DFT (r2SCAN) run on MgTi2O4 (Fd-3m), -3.6% biaxial strain in the (111) plane finished: unit cell dimension a = 8.371 Å, mass density = 4.184 g/cc, mean nearest-neighbour (NN) spacing = 1.952 Å, shortest Ti nearest-neighbour distance = 2.024 Å, longest center-to-vertex distance in the Ti coordination polyhedron = 2.037 Å, strain along the (111) plane normal = 3.772 %; vs experiment: unstrained MgTi2O4 (spinel, Fd-3m): a = 8.474 Å (powder), density = 4.05 g/cm³ (pycnometry)
PET-OMat-S (machine-learned potential) run on MoNb5Co4Ni2 (Imm2) finished: lowest q = 0 optical phonon frequency ν_opt (minus sign if imaginary) = -91.09 cm^-1
DFT (PBEsol) run on Pd2AlSi (P2_1/c) finished: incompressibility = 157 GPa
DFT (PBEsol) run on VNi (Amm2) finished: N(E) within ~0.2 eV of EF = 1.434 states/eV per atom, energy relative to the CsCl-type phase = -152.8 meV/atom